Calculated properties

With transition-state theory on rev-vdW-DF2//r²SCAN+rVV10 (no better than guessing on published processes), we obtain for the initial uptake of bis(ethylcyclopentadienyl)ruthenium after the inhibitor 1,3-dimethylimidazol-2-ylidene (100 Pa; a layer with a one-molecule gap in each cell wherever it stays) on bare TiN(100) compared with a-Si3N4 terminated by 4.3 NH2 and 4.3 NH groups per nm² (precursor pressure of 10 Pa) (remark: this method missed its lab check on sticking probabilities; first steps on ideal surfaces, not a film's selectivity; one patch of a glass that a learned potential made; the limits are for a further step that takes 1 s or no time; the slab has a lower form; this approach missed its lab check on selectivity; uptake on Si3N4 is rough; uptake on TiN(100) is rough) a lower bound on log10 of the TiN(100):Si3N4 uptake-rate ratio at 150 °C of 14.8 and an upper bound on log10(r_TiN(100)/r_Si3N4) at 150 °C of 18.7.